First-principles data

With r²SCAN+rVV10//rev-vdW-DF2, we obtain for the reaction SiH3N(CH3)2* → N(CH3)2* + SiH3* on Si-terminated PtSi(011) (axes b < a < c) precovered with 6.3 Cl per nm² (slab cell with a surface area of 1.58 nm²) (remark: the same calculation in rev-vdW-DF2 missed its lab check on clean surfaces' barriers; the surface itself rearranges; it binds differently on the clean surface) a ΔETS relative to the clean surface (gas-phase reference for both) of 2.00 eV.

Calculations on gaseous ZrCl3(NMe2) (name: trichloro(dimethylamido)zirconium) with CCSD(T)//ωB97X-D3(BJ) (remark: not checked against measurements; a structure keeps a stray imaginary mode) yield an adiabatic ionisation potential (AIP) of 8.69 eV.

Calculations on the band of the rock of CH3 bonded to Si (mixed with the antisymmetric Si-C stretch of CH3 bonded to Si; the 2nd highest in wavenumber of 3 such; 2 modes per cell) at the reacting site after the step SiMe3(NMe2) → SiMe3* + NMe2* on Mo(110) with O occupying threefold hollows at half-monolayer coverage, (2×1) (1.1 nm² per periodic cell) with r²SCAN+rVV10 (remark: such values missed their lab check in r2SCAN+rVV10; the product may have lower forms) yield an intensity-weighted band center in the harmonic approximation of 758 cm-1 and a harmonic frequency with H replaced by D of 622 cm-1.

With r²SCAN on r²SCAN+rVV10 geometries, we obtain for a surface O atom (bonded to Si, and to V of the adsorbate; 0.4 Å below the adsorbate-free surface's top heavy atom) beside the adsorbed product of the step O-VO(OiPr)2* + H2O → O-VO(OH)(OiPr)* + iPrOH (earlier: VO(OiPr)3 binds at O-H and loses OiPr as iPrOH) on α-cristobalite SiO2(101) with 4.9 Q³ silanols/nm² (surface concentration Γ = 0.61 nm⁻²) (remark: the product may have lower forms) a net Bader charge of the oxygen atom in the ground state of -1.35 e and an atoms-in-molecules (AIM) charge on O with the core vacancy present and its charge counted of -0.81 e.